Simulation summary

fcc Au(111) deposited on cubic RbI(100) by r2SCAN+rVV10 with HSE06 band edges (remark: this method failed a lab check: a barrier's change between two metals on one substrate) → ΦBn 2.59 eV, ΦBp 2.02 eV
hexagonal Be(0001) deposited on tetragonal Cu2HgSiTe4(001) by r2SCAN+rVV10 with HSE06 band edges (remark: this method failed a lab check: a barrier's change between two metals on one substrate) → ΦBn 0.533 eV, ΦBp 0.160 eV